Computed values

When orthorhombic Sn3Ag2Ca (space group Immm) is calculated with DFT-r2SCAN, the minimum Ag–Ag interatomic distance is 2.74 Å, the nearest-neighbour bond length d(Ag–Sn) is 2.82 Å and the nearest-neighbour bond length d(Ca–Ag) is 3.26 Å.
We ran DFT-r2SCAN on cubic SnNiGe (space group F-43m) and found that its nearest-neighbour bond length d(Ni–Ge) is 2.58 Å and its nearest-neighbour bond length d(Ni–Sn) is 2.58 Å.
We ran r2SCAN+rVV10 on monoclinic C15H18O3 (space group C2) and found that its nearest-neighbour bond length d(H–O) is 0.97 Å, its nearest-neighbour bond length d(C–H) is 1.08 Å, its nearest-neighbour bond length d(C–O) is 1.21 Å and its minimum C–C interatomic distance is 1.33 Å.
We ran DFT-r2SCAN on tetragonal Cs2U2O16Se3 (space group P-421m) and found that its nearest-neighbour bond length d(Se–O) is 1.61 Å, its nearest-neighbour bond length d(U–O) is 1.77 Å and its nearest-neighbour bond length d(Cs–O) is 3.12 Å.
We ran DFT-r2SCAN on Ti2TaMn2 (space group Cmcm) and found that its nearest-neighbour bond length d(Ti–Mn) is 2.47 Å and its nearest-neighbour bond length d(Ta–Mn) is 2.54 Å.
When orthorhombic Cr3N (space group C2221) is calculated with DFT-r2SCAN, the nearest-neighbour bond length d(Cr–N) is 1.96 Å.
We ran DFT-r2SCAN on Sr2Pd4Sb3 (space group Cmce) and found that its nearest-neighbour bond length d(Pd–Sb) is 2.74 Å and its nearest-neighbour bond length d(Sr–Pd) is 3.06 Å.
When orthorhombic TcNa5O4F2 (space group Amm2) is calculated with DFT-r2SCAN, the nearest-neighbour bond length d(Tc–O) is 1.83 Å and the nearest-neighbour bond length d(Na–F) is 2.19 Å.
When orthorhombic CuRb2Br3Cl (space group Immm) is calculated with r2SCAN+rVV10, the nearest-neighbour bond length d(Cu–Cl) is 2.48 Å, the nearest-neighbour bond length d(Cu–Br) is 2.55 Å and the nearest-neighbour bond length d(Rb–Br) is 3.38 Å.
We ran DFT-r2SCAN on hexagonal Al2NiTi6 (space group P-62m) and found that its nearest-neighbour bond length d(Ti–Ni) is 2.44 Å and its nearest-neighbour bond length d(Ti–Al) is 2.74 Å.
We ran r2SCAN+U on monoclinic CuBiAgF6 (space group C2/c) and found that its nearest-neighbour bond length d(Cu–F) is 1.92 Å, its nearest-neighbour bond length d(Bi–F) is 2.17 Å and its nearest-neighbour bond length d(Ag–F) is 2.36 Å.
We ran r2SCAN+U+rVV10 on monoclinic Al2MnI2Br6 (space group C2/m) and found that its nearest-neighbour bond length d(Al–Br) is 2.27 Å, its nearest-neighbour bond length d(Al–I) is 2.54 Å and its nearest-neighbour bond length d(Mn–Br) is 2.70 Å.
When Ti2Ta3W (space group P-1) is calculated with DFT-r2SCAN, the nearest-neighbour bond length d(Ti–W) is 2.69 Å and the nearest-neighbour bond length d(Ta–W) is 2.70 Å.
We ran r2SCAN+rVV10 on triclinic AgGaI4O12 (space group P-1) and found that its nearest-neighbour bond length d(I–O) is 1.80 Å, its nearest-neighbour bond length d(Ga–O) is 1.93 Å and its nearest-neighbour bond length d(Ag–O) is 2.43 Å.
We ran DFT-r2SCAN on tetragonal Ga7MgAc2 (space group P-4m2) and found that its minimum Ga–Ga interatomic distance is 2.53 Å, its nearest-neighbour bond length d(Mg–Ga) is 2.71 Å and its nearest-neighbour bond length d(Ac–Ga) is 3.43 Å.
When trigonal CdOsK2H6 (space group P-3m1) is calculated with DFT-r2SCAN, the nearest-neighbour bond length d(Os–H) is 1.72 Å, the nearest-neighbour bond length d(Cd–H) is 2.27 Å and the nearest-neighbour bond length d(K–H) is 2.71 Å.